Calculated properties

r2SCAN on HSE06 geometries gives Nb replacing Hf adjacent to In replacing Hf in baddeleyite-type HfO<sub>2</sub> (charge +1, spin 1/2, about C1 symmetry, nucleus: Hf with 7 O at 2.04 to 2.20 Å, 2.14 Å from the atom with the most spin) (remark: the isotropic part lacks core polarization) an A<sub>iso</sub>(¹⁷⁷Hf) of -17.8 MHz and a ¹⁷⁷Hf anisotropic hyperfine parameter b (A∥ = a + 2b) of -0.67 MHz.